crystal; system; theory; remark; result
wurtzite AlN co-doped with Be (8.33% of cation sites) and Sn (8.33% of cation sites); stress-free, one quasi-random Al40Be4Sn4N48 cell, single domain; LDA; not checked against measurements; "e33 1.74 C/m²; e31 -0.67 C/m²; e15 -0.37 C/m²; e31,f -1.24 C/m²"
α-Al2O3 (surface orientation (0001), no adsorbates); ordered monolayer of the phosphonic acid C6H7O3P (R-PO(OH)2 → RPO3H* + H*, R = phenyl, H* on a surface anion); rev-vdW-DF2; "not checked against measurements; a small difference, which magnifies errors; at one density or more, protons moved, so the layer isn't quite the equation's product; at one density or more, includes a rearrangement of the surface"; "ΔE_rxn per additional molecule for a coverage change from 2.56 to 3.41 nm⁻² (exothermic if negative) -1.9 eV; ΔE_rxn per additional molecule for a coverage change from 3.41 to 5.11 nm⁻² (exothermic if negative) -3.3 eV"